First-principles data

GGA-PBEsol gives a kink in the [11̄1]-directed step bounding the (110) terrace of tungsten (Im3̄m, #229) (unreconstructed vicinal surfaces (17 14 5̄) (kink separation 11.8 Å, terrace width 9.2 Å) and (15 10 3̄) (kink separation 10.0 Å, terrace width 8.8 Å), mean of the step's two kinds of kink) (remark: the same calculation in r2SCAN+rVV10 missed its lab check) a kink energy of 459 meV, an average thermal kink spacing estimated at 25 °C for non-interacting kinks of 7.9e+06 nm, an average thermal kink spacing estimated at 200 °C for non-interacting kinks of 11000 nm and an average thermal kink spacing estimated at 400 °C for non-interacting kinks of 370 nm.